PBEsol predicts that KCu₂VO₄ in #121 (remark: without LO-TO splitting) has a highest Γ-point phonon frequency of 716 cm⁻¹.
r2SCAN predicts that SrMgCdAs₂O₈ in #146 has a crystal density of 5.084 g/cm3, a mean distance to the closest neighbouring atom of 1.845 Å, a lattice parameter a of 5.163 Å, a lattice constant c of 21.32 Å, an avg. distance from Mg to its 6 NNs of 2.110 Å and an avg. distance from Cd to its 6 NNs of 2.288 Å.
PET-OMat-S (machine-learned potential) predicts that LaCuGe₃ in #107 has an isotropic shear modulus μ (Hill approximation) of 25.36 GPa, a polycrystalline Young's modulus (Hill) of 68.61 GPa, a C11 of 103.2 GPa, a C12 of 71.96 GPa, a C13 of 56.03 GPa and a C33 of 124.4 GPa.
PBEsol gives CsSnSb in P3m1 a cell volume per atom of 39.9 Å3/atom.
r2SCAN+rVV10 predicts that LaAuAl₃ in #107 has a formation energy from the elements of -0.71 eV atom⁻¹.
optPBE-vdW gives Na2Pd3O4 in Immm (-1% uniaxial strain along [001]) an E(ε) − E(0) of 0.524 meV per atom and a uniaxial stress (tension positive) of -1.101 GPa.
r2SCAN+D3(BJ) predicts that BaSrCa₂O₈ in #12 has a cell volume per atom of 14.1 Å3/atom.
PET-OMAD-S (machine-learned potential) gives RuPt in #123 (+4.5% shear strain between [100] and [001]) a minimum optical phonon frequency ω_min at the Γ point (imaginary modes negative) of 145.8 cm⁻¹.
PBEsol gives LiAgCu in #44 a formation energy from the elements of -0.04 eV atom⁻¹.
MACE-MPA-0 (machine-learned potential) predicts that MgBe₂HgTe₄ in #111 has a Debye characteristic temperature from elastic data of 213.5 K.
MN12-SX predicts that calcite (CaCO₃) (+2.25% biaxial strain in the (10-10) plane, other dimensions held) has a calculated energy band gap of 6.80 eV.
r2SCAN gives RbNa₂SbO₄ in #121 (+2% biaxial strain in the (001) plane) (remark: without LO-TO splitting) a highest Γ-point phonon frequency of 710 cm⁻¹.
PBEsol gives PbSnSSe in R3m a cell volume per atom of 25.9 Å3/atom.
LDA predicts that Ti₂HgCl₄ in #12 (at 2 GPa) (remark: without LO-TO splitting) has a highest Γ-point phonon frequency of 428 cm⁻¹.
vdW-DF2 predicts that MnCoZn₄ in #123 (-3% uniaxial strain along [100]) has a calculated energy band gap of 0.00 eV.
r2SCAN+D4 gives Mg₆SeS₅ in #189 a mean electronic dielectric constant ε_∞ of 5.077, a mean long-wavelength refractive index of 2.253 and a n_e − n_o of 0.003.
r2SCAN predicts that TiTaWMo in #6 has an average DOS within approximately ±0.2 eV of the Fermi level of 0.954 states/eV per atom, a mean Fermi velocity ⟨v_F⟩ of 4.124 10⁵ m/s, a direction-averaged ω_p of 6.009 eV and a bulk resistivity × MFP, directional mean of 7.125 10⁻¹⁶ Ω m².
PBEsol gives ZnVF6 in R-3m an average DOS within approximately ±0.2 eV of the Fermi level of 0.600 states/eV per atom, a spin polarization ratio near the Fermi energy of 98.01 % and a maximum atom-resolved spin moment of 0.750 μB.
PBEsol gives CaLaAgS₃ in #11 (remark: doubtful) a static k value of 15.8.
MACE-MPA-0 (machine-learned potential) predicts that InGa4AlSb6 in P3m1 (-3% uniaxial strain along [11-20]) has a cell volume per atom of 30.4 Å3/atom.
PET-OMat-S (machine-learned potential) gives TaNi₂As₂ in #164 a cell volume per atom of 15.5 Å3/atom.
r2SCAN predicts that SrCd₂O₃ in #71 (on the lattice of SrZn2O3) (remark: without LO-TO splitting) has a highest Γ-point phonon frequency of 794 cm⁻¹.
PBEsol predicts that TiZrAg in #107 has an average DOS within approximately ±0.2 eV of the Fermi level of 0.747 states/eV per atom, a mean Fermi velocity ⟨v_F⟩ of 3.204 10⁵ m/s, an isotropic shear modulus μ (Hill approximation) of 45.48 GPa, a polycrystalline Young's modulus (Hill) of 120.9 GPa, a C11 of 179.1 GPa and a C12 of 62.23 GPa.
PBEsol predicts that Ba₂MgP₂ in #36 has a Debye characteristic temperature from elastic data of 263.6 K.